Computed values

[r²SCAN] non-crystalline In–Ga–Zn oxide with [In]:[Ga]:[Zn] = 4:1:1, In atom (with a share of the trapped electrons; neighbours O at 2.15, 2.15, 2.22 and 2.30 Å; nearest metal In at 2.98 Å; 1.91 Å from the defect) at an O vacancy (charge 0; the missing O was bonded to 4 In; nearest metals In at 1.7 Å, In at 1.9 Å, In at 2.4 Å, In at 2.7 Å and In at 3.5 Å) (remark: a learned potential made the glass): n_s(defect) − n_s(no defect) within the same atom's sphere = 0.10
[r²SCAN on HSE06 geometries] quartz (SiO2) [P3_221], complex of a fluorine-on-oxygen substitution and an aluminum-on-silicon substitution, charge +1, spin 1/2, about C1 symmetry, nucleus: F with 1 Si at 1.68 Å and 1 Al at 1.81 Å, part of the defect, 2.77 Å from the atom with the most spin (remark: HSE06, which gave the structure, may spread the hole too far): Voronoi spin population of the atom = -0.001 electrons
[ωB97M-V/SMD//B3LYP-D4 with 12 explicit outer waters and a learned potential's vibrations] aqueous conversion of [Fe(C7H3NO4)(H2O)3]⁺ (octahedral, sextet, ligand bound by 2 carboxyl O and 1 ring N) to [Fe(C7H3NO4)(H2O)4]⁺ (pentagonal bipyramidal, sextet, ligand bound by 2 carboxyl O and 1 ring N), balanced by liquid water; ligand, in any protonation state: dipicolinate (remark: not checked against measurements; unsure by about 10 kJ/mol; a structure keeps a stray imaginary mode): standard ΔG at 25 °C = 9.0 kJ/mol
[r²SCAN] one additional O atom incorporated in an amorphous Ta75Si25 matrix, mean over cells, at the highest saddle of the easiest endless path (remark: a learned potential made the glass): distance from O to the nearest host atom = 1.99 Å, coordination number of O = 3.7